DFT results

Ta3SbO10 (P4mm, no. 99) by HSE06@PBE → computed energy band gap 3.25 eV
ordered Ga0.5Al0.5As0.5Sb0.5 (Pmm2, no. 25) by LDA → atomic volume 25.1 Å3/atom
ZrHfSe2Te2, sheet, on the lattice of ZrTiSe2Te2 by HSE (remark: doubtful: this k-mesh is coarse for a metal) → workfunction 4.63 eV
Pd2Na (P63/mmc), +2.4% biaxial strain in the (0001) plane by WC → computed energy band gap 0.00 eV
In4AlAs5 (Cm), +3% uniaxial strain along [010] by PET-OMAD-S (machine-learned potential) → strain energy 5.200 meV/atom, axial stress under uniaxial loading (tensile positive) 2.013 GPa
NaLiNbO2 (P3m1, no. 156), P = 10 GPa by revTPSS → mean density of states in a window of roughly ±0.2 eV centred on E_F 0.324 states/eV per atom
LiAgO (P4/mmm, no. 123) by GGA-PBEsol → mean density of states in a window of roughly ±0.4 eV centred on E_F 0.127 states/eV per atom
cubic perovskite sodium magnesium trifluoride by HSE06@PBE → computed lowest direct bandgap 8.739 eV
kappa-Fe3AlC (Pm-3m), -0.75% biaxial strain in the (110) plane by GGA-PBE → mean density of states in a window of roughly ±0.2 eV centred on E_F 1.076 states/eV per atom, spin polarization around the Fermi energy -40.70 %, largest atomic spin magnetic moment 0.927 μB
ordered Ga0.5Al0.5N (P3m1, no. 156), ε_biax = +2% in the (0001) plane by PET-OMat-S (machine-learned potential) → atomic volume 11.5 Å3/atom
ZrSSe (P3m1) by rev-vdW-DF2 → computed lowest direct bandgap 1.183 eV
barium dichloride (Pnma, no. 62), biaxially strained by -3.6% in the (001) plane, cell otherwise fixed by HSE06@PBE → computed lowest direct bandgap 6.045 eV